With r²SCAN+rVV10, we obtain for As1 Se1 Sn2 [R-3m, No. 166] a lightness in the CIE L*a*b* color space of 88, a CIELAB red-green coordinate a* of -3, a CIELAB b* of 5 and a chroma C* of 6.

With r2SCAN, we obtain for Ag1 Au2 V1 [P4/mmm, No. 123] a lightness in the CIE L*a*b* color space of 84, a CIELAB red-green coordinate a* of -2, a CIELAB b* of 4 and a chroma C* of 4.

Calculations on As2 Pd8 S1 [C2/m, No. 12] with r2SCAN yield a lightness in the CIE L*a*b* color space of 75, a CIELAB red-green coordinate a* of 1, a CIELAB b* of -1 and a chroma C* of 1.

Calculations on Cu1 Ga1 Mg3 Rh1 Y3 [P-6, No. 174] with r2SCAN yield a lightness in the CIE L*a*b* color space of 83, a CIELAB red-green coordinate a* of -4, a CIELAB b* of 3 and a chroma C* of 5.

Calculations on BiCoS2 [R-3m] with r2SCAN yield a lightness in the CIE L*a*b* color space of 76, a CIELAB red-green coordinate a* of 3, a CIELAB b* of -5 and a chroma C* of 6.

Calculations on P1 Se1 Sn4 Te2 [P2/m, No. 10] with r²SCAN+rVV10 yield a lightness in the CIE L*a*b* color space of 88, a CIELAB red-green coordinate a* of 1, a CIELAB b* of 2 and a chroma C* of 2.

With r²SCAN+rVV10, we obtain for Pa1 Se4 Th3 [I4/mmm, No. 139] a lightness in the CIE L*a*b* color space of 80, a CIELAB red-green coordinate a* of 3, a CIELAB b* of 32 and a chroma C* of 32.

Calculations on Ga3 Pt4 Sr2 Y1 [P-4m2, No. 115] with r2SCAN yield a lightness in the CIE L*a*b* color space of 75, a CIELAB red-green coordinate a* of 4, a CIELAB b* of 1 and a chroma C* of 4.